According to HSE06, C$_{3}$H$_{9}$AsN$_{6}$O$_{4}$ (space group P$\bar{1}$, triclinic) has a calculated lowest direct bandgap of 5.82 eV and a calculated fundamental gap including spin–orbit effects of 5.65 eV.

At the r2SCAN+U+rVV10 level, Mo$_{3}$SeCl$_{7}$ (space group P3m1, trigonal) shows a maximum spin moment within an atomic sphere of 2.21 μB.

According to r²SCAN, Sc$_{4}$RhPd$_{2}$Ga (space group R$\bar{3}$m, rhombohedral) has a volume per atom of 17.8 Å³/atom.

At the r2SCAN+SOC level, KMnInI$_{4}$ (space group P2$_{1}$/m, monoclinic) shows a magnetic anisotropy energy density of 0.12 MJ/m³ and a magnetocrystalline anisotropy (MCA) of 0.22 meV per magnetic atom.

At the r²SCAN level, Mn2NiGe2 (space group Pmc21) shows a number of electrons in occupied 4p states per Ge atom of 3.1 and a centroid of the occupied Ge 4p PDOS (E$_{F}$ = 0) of -3.64 eV.

According to HSE06, PbCu3TeO7 (space group Pnma) has a max abs(m) in Cu atomic spheres of 0.74 μB and a max abs(m) in O atomic spheres of 0.13 μB.

According to r²SCAN, BaPdGa$_{3}$ (space group Cmcm, orthorhombic) has a worst-axis ρ$_{0λ}$ of 27.5 ×10⁻¹⁶ Ω m².

At the r²SCAN level, Hf2NbSn (space group P4/mmm) shows an average Bader volume of Hf of 17.2 Å³, an average Bader volume of Nb of 21.3 Å³ and an average Bader volume of Sn of 25.9 Å³.